TlIO3 (R3m) was studied in DFT (r2SCAN) (remark: signs depend on the cell's orientation), where its electronic contribution to the Pockels coefficient r33 equals 1.76 pm/V, its electronic contribution to the Pockels coefficient r51 equals 1.01 pm/V, its electronic contribution to the Pockels coefficient r22 equals -0.53 pm/V and its electronic contribution to the Pockels coefficient r13 equals 0.86 pm/V.